Relaxed structures from a DFT study of a recoiling N atom in Si2N2O; sinoite structure, axes c < b < a, bonded to 3 Si, 200-atom cell at 0 K, 32° from pointing at a bonded neighbour, on a line that passes 0.9 Å from the Si atom 1.4 Å ahead

They can include metastable forms, forms that only their symmetry keeps from distorting, and reference structures, such as a clean host or a free molecule. Many lattices were held, and may come from another functional. Learned potentials proposed many of the starting structures, and made any amorphous part.

A supercell after a recoil (80 N, 40 O and 80 Si atoms), relaxed in r2SCAN:
200
Lattice="8.8825 -5.4931 9.7056 -13.3237 2.7465 4.8528 0 -10.9861 -9.7056" pbc="T T T"
O 0.072 -9.867 -7.52
Si -1.502 -10.176 -7.231
N -1.842 -10.316 -5.551
N -2.375 -7.594 -5.585
N 1.972 -10.32 -5.547
O 0.059 -12.218 -5.067
O -4.341 -9.486 -5.149
O 0.091 -6.672 -5.121
Si -1.506 -11.833 -4.81
Si 1.62 -11.836 -4.798
Si -2.801 -9.067 -4.805
Si -5.865 -9.044 -4.795
Si -1.474 -6.35 -4.817
O -4.667 -7.058 -3.839
N -1.874 -11.683 -3.133
N 1.989 -11.694 -3.123
N -6.255 -8.992 -3.122
N -11.273 -8.935 -3.123
N -2.447 -8.929 -3.127
N 2.563 -8.943 -3.124
N -10.746 -6.186 -3.121
N -7.027 -6.231 -3.099
N -1.74 -6.211 -3.13
O 4.505 -12.598 -2.655
O -8.791 -10.009 -2.675
O 0.059 -9.828 -2.629
O 0.105 -4.279 -2.572
Si 2.934 -12.929 -2.375
Si -1.512 -10.167 -2.38
Si 1.625 -10.177 -2.373
Si -7.228 -10.117 -2.353
Si -11.682 -7.425 -2.375
Si -5.877 -7.379 -2.449
N -4.296 -6.838 -2.361
Si -7.287 -4.7 -2.372
Si -1.464 -4.685 -2.372
Si -2.716 -7.402 -2.337
N 2.584 -13.076 -0.698
N 6.43 -13.079 -0.716
N -6.855 -10.364 -0.721
N -1.865 -10.335 -0.703
N 1.983 -10.328 -0.698
N -6.378 -7.618 -0.746
N -2.325 -7.606 -0.673
N 2.589 -7.584 -0.696
N -10.747 -4.824 -0.695
N -6.906 -4.838 -0.695
N -1.859 -4.834 -0.699
N 2.096 -4.836 -0.703
N -6.309 -2.09 -0.692
N -2.433 -2.089 -0.709
O 4.511 -14.954 -0.236
O 0.06 -12.21 -0.222
O 4.497 -9.464 -0.218
O -4.358 -9.408 -0.216
O -8.844 -6.699 -0.211
O 0.109 -6.615 -0.196
O -4.381 -3.934 -0.202
O 0.081 -1.202 -0.178
Si 2.948 -14.595 0.048
Si 6.077 -14.595 0.038
Si -1.502 -11.84 0.049
Si 1.627 -11.847 0.046
Si -5.927 -9.068 0.024
Si -7.265 -6.373 0.022
Si -11.681 -3.585 0.049
Si -5.953 -3.613 0.048
Si -2.809 -3.605 0.044
Si -2.782 -9.089 0.056
Si 2.933 -9.102 0.054
Si -10.401 -6.339 0.052
Si -1.466 -6.332 0.071
Si 1.681 -6.333 0.058
Si -1.495 -0.859 0.052
N 2.601 -14.457 1.725
N 6.441 -14.438 1.71
N -6.88 -11.702 1.714
N -1.858 -11.693 1.728
N 1.994 -11.696 1.715
N 7.004 -11.683 1.706
N -6.307 -8.958 1.703
N -2.447 -8.954 1.738
N 2.581 -8.951 1.731
N -6.9 -6.213 1.707
N -1.863 -6.201 1.74
N 2.009 -6.198 1.739
N -6.309 -3.458 1.733
N -2.453 -3.452 1.725
N 2.525 -3.454 1.743
N -11.331 -3.443 1.73
N -10.712 -0.696 1.73
N -6.893 -0.711 1.742
N -1.873 -0.706 1.724
O -4.369 -12.604 2.203
O 0.069 -9.827 2.234
O -4.381 -7.093 2.203
O 4.498 -7.071 2.246
O 0.049 -4.352 2.231
O -8.825 -4.336 2.213
O -4.381 -1.588 2.227
O 4.503 -12.576 2.259
Si -2.798 -12.926 2.48
Si 2.926 -12.932 2.475
Si 6.079 -12.926 2.474
Si -7.247 -10.183 2.462
Si -1.499 -10.178 2.486
Si 1.638 -10.188 2.483
Si -5.951 -7.439 2.455
Si -2.813 -7.437 2.476
Si 2.929 -7.441 2.495
Si -10.392 -4.685 2.476
Si -7.259 -4.7 2.456
Si -1.52 -4.685 2.485
Si 1.611 -4.699 2.494
Si -11.655 -1.923 2.488
Si -5.944 -1.942 2.475
Si -2.812 -1.937 2.475
Si -7.215 0.804 2.514
N 2.474 -13.117 4.107
N 7.008 -10.332 4.142
N -6.313 -7.584 4.133
N 6.451 -7.591 4.139
N -6.905 -4.842 4.138
N -2.452 -13.07 4.158
N -1.88 -10.317 4.157
N 2.006 -10.342 4.154
N -2.467 -7.572 4.157
N 2.554 -7.589 4.164
N -1.876 -4.824 4.162
N 1.978 -4.836 4.168
N -6.296 -2.091 4.167
N -2.463 -2.081 4.155
N 2.587 -2.078 4.163
N -6.818 0.646 4.2
N -10.716 0.656 4.168
O 0.041 -12.168 4.604
O -4.389 -9.449 4.627
O 4.505 -9.398 4.639
O 0.047 -6.691 4.648
O -4.388 -3.97 4.647
O 4.492 -3.944 4.641
Si 1.614 -11.851 4.91
Si -1.511 -11.828 4.905
Si -5.955 -9.096 4.889
Si -2.827 -9.088 4.905
Si 2.932 -9.108 4.915
Si 6.076 -9.106 4.904
Si -7.26 -6.36 4.887
Si 1.617 -6.357 4.916
Si -1.521 -6.343 4.907
Si -5.955 -3.624 4.883
Si -2.821 -3.594 4.905
Si 2.92 -3.604 4.913
O -8.75 -1.178 4.884
Si -10.356 -0.846 4.945
Si -11.67 1.894 4.91
Si -7.168 -0.844 4.966
N 2.564 -8.966 6.587
N 6.462 -8.954 6.572
N -2.476 -8.937 6.583
N -6.889 -6.189 6.561
N -1.882 -6.186 6.581
N 1.984 -6.208 6.59
N 6.998 -6.196 6.555
N 2.563 -3.458 6.584
N -6.34 -3.431 6.559
N -2.482 -3.439 6.587
O -4.409 -1.515 7.047
O 0.041 -9.76 7.089
O -4.388 -7.057 7.087
O 4.502 -7.115 7.067
O 0.052 -4.328 7.081
Si -1.513 -10.159 7.334
Si 2.929 -7.452 7.334
Si -5.955 -7.431 7.323
Si -2.822 -7.42 7.336
Si 6.075 -7.445 7.322
Si -7.265 -4.692 7.331
Si -1.52 -4.672 7.331
Si 1.62 -4.692 7.338
Si -5.956 -1.927 7.292
Si -2.824 -1.913 7.326
Si -10.403 0.783 7.342
N -2.437 -7.563 9.008
N -1.872 -4.82 9.007
N 1.992 -4.834 9.01
N 7.029 -4.84 8.996
N -6.35 -2.089 8.955
N -2.468 -2.073 9.002
O 0.069 -6.682 9.493
O -4.381 -3.91 9.496
Si -5.956 -3.605 9.738
Si -1.495 -6.334 9.755
Si 1.636 -6.346 9.764
Si -2.807 -3.589 9.761
Si -7.265 -0.869 9.758
N -2.424 -3.453 11.434
O 0.098 -4.326 11.987
Si -1.475 -4.679 12.194
Si -5.939 -1.95 12.176
